When an O atom (bonded to 2 In and 2 Ga; 2.97 Å from the defect) at an O vacancy (charge +2; the missing O was bonded to 1 In, 2 Ga and 1 Zn; nearest metals In at 2.4 Å, Ga at 2.5 Å, Zn at 2.7 Å, Ga at 2.8 Å and Zn at 3.2 Å) in amorphous multicomponent oxide with In, Ga and Zn cations in a mole ratio of 1:4:1 is calculated with HSE06 on r²SCAN geometries (remark: such values missed their lab check; a learned potential made the glass; includes a lasting rearrangement of the glass), the ¹⁷O quadrupole coupling constant (C_Q) is 1.38 MHz.

We ran HSE06 on r²SCAN geometries on an O atom (bonded to 2 Ga and 1 Zn; 3.55 Å from the defect) at interstitial H (charge +1; as a hydroxyl; nearest metals Zn at 2.3 Å, Zn at 2.4 Å, Zn at 2.4 Å, Zn at 2.6 Å and Ga at 3.6 Å) in amorphous Ga-Zn oxide (Ga:Zn = 1:1) (remark: such values missed their lab check; a learned potential made the glass) and found that its ¹⁷O quadrupole coupling constant (C_Q) is 4.25 MHz.

When an O atom (bonded to 5 Zn; to 4 Zn without the defect; 3.59 Å from the defect) at an O vacancy holding two H (charge +2; as one H on metal and a hydroxyl; the missing O was bonded to 1 Ga and 3 Zn; nearest metals Ga at 1.7 Å, Zn at 2.1 Å, Zn at 2.3 Å, Zn at 2.9 Å and Ga at 3.4 Å) in amorphous Ga-Zn-O with Ga:Zn = 1:2 is calculated with HSE06 on r²SCAN geometries (remark: such values missed their lab check; a learned potential made the glass), the ¹⁷O quadrupole coupling constant (C_Q) is 2.15 MHz.

We ran r2SCAN on an O atom (bonded to 2 In and 2 Zn at 1.97 to 2.15 Å) in amorphous In-Ga-Zn oxide (In:Ga:Zn = 2:1:3) (defect-free, quenched sample 7) (remark: such values missed their lab check; a learned potential made the glass) and found that its ¹⁷O quadrupole coupling constant (C_Q) is 2.03 MHz and its η (EFG) is 0.62.

When an O atom (bonded to 1 In and 2 Ga at 1.81 to 2.44 Å) in amorphous In-Ga oxide (In:Ga = 1:5) (defect-free, quenched sample 5) is calculated with HSE06 on r²SCAN geometries (remark: such values missed their lab check; a learned potential made the glass), the ¹⁷O quadrupole coupling constant (C_Q) is 6.84 MHz.

We ran r2SCAN on an O atom (bonded to 1 In and 2 Ga; 2.96 Å from the defect) at an O vacancy (charge 0; the missing O was bonded to 1 In and 2 Ga; nearest metals Ga at 1.5 Å, In at 2.1 Å, Ga at 2.1 Å, In at 3.0 Å and In at 3.5 Å) in amorphous In-Ga-O with In:Ga = 2:1 (remark: such values missed their lab check; a learned potential made the glass) and found that its ¹⁷O quadrupole coupling constant (C_Q) is 4.91 MHz and its η (EFG) is 0.70.

We ran LAK on r²SCAN geometries on an O atom (bonded to 3 In; to 4 In without the defect; 3.31 Å from the defect) at interstitial H (charge -1; as a hydroxyl; nearest metals In at 2.6 Å, In at 2.6 Å, In at 2.9 Å, In at 3.2 Å and In at 3.5 Å) in amorphous In-Ga-O with In:Ga = 3:1 (remark: such values missed their lab check; a learned potential made the glass; metals trap two of the electrons, and in HSE06 such forms are almost never as stable as charge +1) and found that its ¹⁷O quadrupole coupling constant (C_Q) is -4.65 MHz.

We ran r2SCAN on an O atom (bonded to 2 In and 1 Zn; 2.95 Å from the defect) at an O vacancy holding one H (charge +1; as H on metal; the missing O was bonded to 3 In; nearest metals In at 2.0 Å, In at 2.5 Å, In at 3.2 Å, In at 3.3 Å and Ga at 3.5 Å) in amorphous In-Ga-Zn oxide (In:Ga:Zn = 3:2:1) (remark: such values missed their lab check; a learned potential made the glass) and found that its ¹⁷O quadrupole coupling constant (C_Q) is 4.36 MHz and its η (EFG) is 0.43.

We ran LAK on r²SCAN geometries on an O atom (bonded to 3 In; 3.28 Å from the defect) at an O vacancy with one H 2.2 Å away (charge -1; as H on metal; the missing O was bonded to 1 In, 1 Ga and 1 Zn; the metals nearest to the vacant site are In at 1.6 Å, Ga at 1.7 Å, Zn at 2.5 Å, Zn at 2.7 Å and Ga at 3.7 Å) in amorphous InGaZnO4 (remark: such values missed their lab check; a learned potential made the glass; metals trap two of the electrons, and in HSE06 such forms are almost never as stable as charge +1) and found that its ¹⁷O quadrupole coupling constant (C_Q) is 5.06 MHz.

We ran r2SCAN on an O atom (bonded to 2 In and 2 Zn; to 1 In and 3 Zn without the defect; 2.81 Å from the defect) at an O vacancy (charge 0; the missing O was bonded to 1 In and 2 Zn; nearest metals In at 1.3 Å, Zn at 1.7 Å, Zn at 2.7 Å, Zn at 2.8 Å and Zn at 3.2 Å) in amorphous In-Ga-Zn oxide (In:Ga:Zn = 5:1:6) (remark: such values missed their lab check; a learned potential made the glass; includes a lasting rearrangement of the glass) and found that its ¹⁷O quadrupole coupling constant (C_Q) is -1.47 MHz and its η (EFG) is 0.58.

When an O atom (bonded to 2 Ga and 2 Zn; 2.10 Å from the defect) at interstitial H (charge +1; as a hydroxyl; nearest metals Ga at 2.3 Å, Zn at 2.6 Å, Zn at 2.6 Å, Ga at 3.0 Å and Zn at 3.3 Å) in amorphous Ga-Zn-O with Ga:Zn = 2:1 is calculated with LAK on r²SCAN geometries (remark: such values missed their lab check; a learned potential made the glass; the sign means little, as η is near 1), the ¹⁷O quadrupole coupling constant (C_Q) is -3.28 MHz.

We ran r2SCAN on an O atom (bonded to 1 Ga and 2 Zn; 3.69 Å from the defect) at interstitial H (charge +1; as a hydroxyl; nearest metals Ga at 2.5 Å, Zn at 2.6 Å, In at 3.0 Å, Zn at 3.0 Å and Zn at 3.1 Å) in amorphous multicomponent oxide with In, Ga and Zn cations in a mole ratio of 1:3:6 (remark: such values missed their lab check; a learned potential made the glass) and found that its ¹⁷O quadrupole coupling constant (C_Q) is 3.42 MHz and its η (EFG) is 0.24.

When an O atom (bonded to 1 In and 2 Ga; 2.67 Å from the defect) at an O vacancy (charge 0; the missing O was bonded to 1 In and 2 Ga; nearest metals In at 1.5 Å, Ga at 1.8 Å, Ga at 2.5 Å, Ga at 3.0 Å and Ga at 3.6 Å) in amorphous In-Ga-O with In:Ga = 1:1 is calculated with LAK on r²SCAN geometries (remark: such values missed their lab check; a learned potential made the glass), the ¹⁷O quadrupole coupling constant (C_Q) is 5.56 MHz.

When an O atom (bonded to 2 Ga and 1 Zn; 3.73 Å from the defect) at an O vacancy (charge 0; the missing O was bonded to 3 Ga; nearest metals Ga at 1.5 Å, Ga at 1.6 Å, Ga at 2.1 Å, Ga at 3.6 Å and Ga at 3.7 Å) in amorphous Ga-Zn-O with Ga:Zn = 5:1 is calculated with LAK on r²SCAN geometries (remark: such values missed their lab check; a learned potential made the glass), the ¹⁷O quadrupole coupling constant (C_Q) is 4.46 MHz.

When an O atom (bonded to 3 In; to 4 In without the defect; 2.65 Å from the defect) at an O vacancy (charge +2; the missing O was bonded to 3 In; nearest metals In at 2.0 Å, In at 2.3 Å, Zn at 3.3 Å, In at 3.3 Å and In at 3.6 Å) in amorphous In-Zn-O with In:Zn = 2:1 is calculated with LAK on r²SCAN geometries (remark: such values missed their lab check; a learned potential made the glass; the structure isn't a minimum in HSE06; includes a lasting rearrangement of the glass), the ¹⁷O quadrupole coupling constant (C_Q) is 4.72 MHz.

When an O atom (bonded to 1 In and 2 Ga; 3.49 Å from the defect) at an O vacancy (charge +2; the missing O was bonded to 3 Ga; nearest metals Ga at 1.9 Å, Ga at 2.1 Å, Ga at 2.4 Å, Ga at 3.3 Å and Ga at 3.3 Å) in amorphous multicomponent oxide with In, Ga and Zn cations in a mole ratio of 1:3:2 is calculated with r2SCAN (remark: such values missed their lab check; a learned potential made the glass; includes a lasting rearrangement of the glass), the ¹⁷O quadrupole coupling constant (C_Q) is 3.85 MHz and the η (EFG) is 0.78.